{"formula": "LiCaUF8", "sg": "I-4, No. 82", "xc": "harmonic phonons (r²SCAN+U, with PBEsol+U's Born charges)", "softest zone-centre optic mode frequency (r²SCAN+U, negative when imaginary) [cm⁻¹]": 98, "average vibrational frequency from r2SCAN with a Hubbard U correction [cm⁻¹]": 270, "r2SCAN+U ZPE [meV atom⁻¹]": 50.2, "upper limit of the r²SCAN+U phonon spectrum [cm⁻¹]": 569, "RMS displacement of F along one axis at 0 K (r2SCAN+U) [Å]": 0.0675, "average F force constant from r2SCAN with a Hubbard U correction [N/m]": 106}